First-principles data

At the r²SCAN+D3(BJ) level, SbN9 [R-3] shows a mean atomic volume of 14.0 Å3/atom.